tetragonal Si3C (space group P-4m2) was studied in WC, where its electronic DOS in a window of about ±0.4 eV centered on the Fermi energy equals 0.125 states/eV per atom.
Within LDA (VWN), orthorhombic TaWN2 (space group Pmm2) is found to have an electronic DOS in a window of about ±0.4 eV centered on the Fermi energy of 0.390 states/eV per atom.
Within PBE, neutral V_O (next to 2 Ta) in tetragonal barium iron tantalate (Ba2FeTaO6) (space group P4/mmm) (30-atom cell) (remark: not the ground state) is found to have an electronic DOS in a window of about ±0.4 eV centered on the Fermi energy of 0.222 states/eV per atom, a degree of spin polarisation around E_F of -67.78 %, a M_tot per cell of 11 μB and a maximum local spin moment of 3.536 μB.
Within LDA, neutral Ag_Zr in rhombohedral ZrAg (space group R-3m) (32-atom cell) is found to have an electronic DOS in a window of about ±0.4 eV centered on the Fermi energy of 0.888 states/eV per atom.
Within PBEsol, Pb_Sb in rhombohedral antimony (under -1% of biaxial strain in the (0001) plane, 6.25% Pb) is found to have an electronic DOS in a window of about ±0.4 eV centered on the Fermi energy of 0.280 states/eV per atom.
Within PBE, neutral V_Mn in tetragonal MnFeNi (space group I4mm) (54-atom cell) is found to have an electronic DOS in a window of about ±0.4 eV centered on the Fermi energy of 1.131 states/eV per atom, a degree of spin polarisation around E_F of 2.26 % and a maximum local spin moment of 2.878 μB.
Au_Ru in CsCl-type ruthenium aluminide (1 in 16) was studied in PBE (remark: doubtful), where its electronic DOS in a window of about ±0.4 eV centered on the Fermi energy equals 0.661 states/eV per atom.
Cl_N (next to 2 Hf and 4 Zr) in orthorhombic HfZr3N4 (space group Imm2) (25% Cl) was studied in rev-vdW-DF2, where its electronic DOS in a window of about ±0.4 eV centered on the Fermi energy equals 0.400 states/eV per atom.